DFT results

| Crystal | Symmetry | Case | Theory | Remark | Barrier for electrons from GaAs by HSE06 [eV] | Barrier for holes from GaAs by HSE06 [eV] | Limiting barrier from GaAs by HSE06 [eV] |
|---|---|---|---|---|---|---|---|
| Tl2PbCr2O8 | R-3m | (11-20) surface, against: GaAs | band alignment (HSE06, as a correction to r²SCAN+rVV10) | the crystal distorts in a learned potential | -0.69 | 2.18 | -0.69 |